Computed values

Task: estimate the r²SCAN+rVV10 result for the band of the antisymmetric N-C stretch of CH3 bonded to N (mixed with the rock of CH3 bonded to N; 2 modes per cell) at the reacting site after the step O-SiMe3* + SiH(NMe2)3 → O-SiH(NMe2)2* + SiMe3(NMe2) (earlier: SiMe3(NMe2) binds at O-H and loses NMe2 as HNMe2) on α-cristobalite SiO2(101) with 4.9 single silanols per nm² (1.6 nm² cell) (remark: the product may have lower forms).
Answer: average bond length for the stretching mode 1.457 Å, Cartesian harmonic force constant k coupling the two atoms along their bond 20.5 eV/Å² and relative contribution of the named vibration to the band 66 %

Task: estimate the r²SCAN+rVV10 result for a C atom (in C2H3O2; bonded to 3 H and C) of reacted acetic acid (split into C2H3O2 (on Hf) and H (on O)) on bare amorphous HfO2 (coverage 0.84 per nm²) (remark: one small patch, and a learned potential made the glass; other products may be lower).
Answer: C-H bond distance 1.09 Å, internuclear distance of the carbon-carbon bond 1.50 Å and z coordinate relative to the highest non-hydrogen atom of the slab without adsorbate 2.4 Å